{"compound": "VW3 (0 1 0)", "space_group": "Cmmm, #65", "system": "11.1 Å thick", "method": "PBEsol", "N(E) within ~0.2 eV of E_F [states/eV per atom]": 0.768}
{"compound": "B2 AgCd (1 1 0)", "system": "14.1 Å thick", "method": "PW91", "remark": "doubtful: it includes the strain energy of another functional's geometry", "E_surf [J/m²]": 0.70}
{"compound": "Fe4B3 (0 0 1)", "space_group": "C2/c, #15", "system": "7.5 Å thick", "method": "PBE", "total magnetic moment per atom [Bohr magnetons per atom]": 0.94}
{"compound": "HfTiO4", "space_group": "C2/m", "system": "(001) surface, 21.6 Å film", "method": "r2SCAN", "remark": "doubtful: it includes the strain energy of another functional's geometry", "E_surf [J/m²]": 1.57}
{"compound": "3R-WS2", "space_group": "R3m", "system": "sheet, 1 layer", "method": "LDA", "CBM depth below vacuum [eV]": 3.94}
{"compound": "Ge5Si", "space_group": "P3m1, #156", "system": "P_Si, 1 in every 4 substituted", "method": "revPBE", "calculated energy of the lowest unoccupied state relative to the highest occupied state [eV]": 0.000}
{"compound": "zinc blende SiGe", "method": "PBE", "volume per atom [Å3/atom]": 22.1}
{"compound": "Ga2Al2N2AsP", "space_group": "Pm, #6", "method": "AM05", "N(E) within ~0.4 eV of E_F [states/eV per atom]": 0.112}
{"compound": "β-MoSi2 (0001)", "system": "4.4 Å thick", "method": "AM05", "work function [eV]": 4.17, "experiment": "MoSi2 (I4/mmm): work function 4.73 eV"}
{"compound": "wurtzite AlN (10-10)", "space_group": "P63mc, #186", "system": "8.1 Å thick", "method": "PBEsol+D3(BJ)", "calculated smallest direct gap [eV]": 2.695, "experiment": "bulk AlN (wurtzite, P63mc): band gap 6.2 eV (300 K, direct)"}
{"compound": "Ga3PAs2", "space_group": "P3m1, #156", "system": "Zn_Ga (next to 3 As and 1 P), 1 in every 12 substituted", "method": "PBE", "energy of substitution [eV]": 0.69}
{"compound": "Au3Li", "space_group": "Pm-3m", "method": "r2SCAN", "remark": "doubtful", "N(E) within ~0.4 eV of E_F [states/eV per atom]": 0.243}